Formula, Symmetry, Functional, Result
CoFe₆Ge, #166, r2SCAN, formation energy -0.08 eV/atom
BiInSe, #62, HSE06, volume 31.9 Å³/atom
Ge₃KTe₄(010), #65, r2SCAN+rVV10, surface energy 0.14 J/m2
Cu₆GeZn, #187, r2SCAN, magnetic moment 0.00 μB/atom